DFT results

Copper at the zinc position (site 1 of 3) in cadmium zinc oxide (CdZn3O4) (Pm) (site fraction 1/12) was studied in PBEsol, where its net magnetic moment of the simulation cell (spin only) equals 1.074 μB and its largest on-site spin moment equals 0.573 μB.
Within PBEsol, the (100) surface of FeCoSi2 (P21) (4.4 Å film) is found to have a surface formation energy of 2.47 J/m^2.
Within PBE, orthorhombic PdS2(010) (thickness t = 11.2 Å) (remark: doubtful: it includes the strain energy of another functional's geometry) is found to have a surface formation energy of 0.56 J/m^2.
Within r²SCAN, intermetallic PtNi2CuAl6 (P3m1) is found to have a cell parameter a of 4.099 angstrom and a unit cell dimension c of 9.939 angstrom.